Calculated properties

| Compound | Symmetry | System | Functional | Remark | Calculated smallest valence-to-conduction band gap at the same k-point [eV] | lab value |
|---|---|---|---|---|---|---|
| BaO | P4/nmm | - | HSE06 | - | 4.968 | BaO (NaCl type, Fm-3m): smallest direct gap 3.98 eV (single crystal, 2 K, direct gap at X point) |
| orthorhombic SiSe2 | Ibam | - | GW (G0W0 from PBE) | - | 3.151 | - |
| Cd6SSe5 | P3m1 | +3.38% shear strain between [0001] and [11-20] | HSE06@PBE | - | 1.304 | - |
| SrPbTi2O6 | I4mm | - | PBEsol0 | - | 4.290 | - |
| HfSn2GeO8 | Cm | - | HSEsol | - | 3.869 | - |
| B4N3P | Pmm2 | - | LDA | - | 1.085 | - |
| YGe2InTe5 | P3m1 | - | optB86b-vdW | - | 0.694 | - |
| ordered Sn0.25Si0.75 | R3m | +3% biaxial strain in the (0001) plane | GW (G0W0 from PBE) | doubtful: the step to a band edge, which was taken from another method's bands, may not hold here | 0.465 | - |
| dicalcium stannate (Ca2SnO4) | Pbam | -0.5% uniaxial strain along [001] | HSE06@PBE | - | 4.355 | unstrained Ca2SnO4 (Pbam): band gap 5.05 eV |
| ordered Si0.5Ge0.5 | P-6m2 | - | HSE06 | - | 1.143 | - |
| Ga3P2As | Imm2 | +2.4% uniaxial strain along [001], other dimensions held | PBEsol | - | 0.677 | - |
| ordered Zn0.5Cd0.5Ga2O4 | F-43m | - | LDA | - | 2.006 | - |